Simulation summary

r²SCAN gives P4ON6 (space group Pc) an average P Bader charge of 3.72 e, an average O Bader charge of -1.62 e and an average N Bader charge of -2.21 e.
r2SCAN+rVV10 gives C13H12Cl2N4OPb (space group P-1) a C24 of -12.4 GPa, a C25 of 2.5 GPa, a C26 of -3.4 GPa, a C34 of -12.1 GPa, a C35 of 1.8 GPa and a C36 of 0.4 GPa.
HSE06 gives Bi2CeLi2Na (space group P-3m1) a calculated minimum direct band gap of 0.72 eV.
r²SCAN predicts that GaBa4Ge3 (space group Pmm2) has a net spin moment of 0.07 Bohr magnetons per atom.
r²SCAN predicts that PtPd2Ru (space group P4mm) has a net spin moment of 0.00 Bohr magnetons per atom.
r²SCAN gives ZnGeS3O12 (space group R3c) a S 3p orbital occupancy per atom of 1.2, a VBM-referenced center of mass of the occupied S 3p partial DOS of -6.35 eV, an O 2p orbital occupancy per atom of 4.9 and a VBM-referenced center of mass of the occupied O 2p partial DOS of -3.09 eV.
r²SCAN predicts that Ga3Ir2Sc3 (space group P-62m) has a ρλ along the worst axis of 21.7 ×10⁻¹⁶ Ω m².
r2SCAN+rVV10 predicts that Bi2ZnSr (space group Pnma) has a ρλ along the worst axis of 349 ×10⁻¹⁶ Ω m².